Calculated properties

The point defect Fe_Ti in rutile titanium dioxide was studied in DD-RSH-CAM, where its d_min(Fe–O), q = +3 equals 1.83 Å, its Δr(Fe) from the lattice site, q = +3 equals 0.46 Å, its d_min(Fe–O), q = +2 equals 1.90 Å, its Δr(Fe) from the lattice site, q = +2 equals 0.19 Å, its d_min(Fe–O), q = -1 equals 2.00 Å and its Δr(Fe) from the lattice site, q = -1 equals 0.00 Å.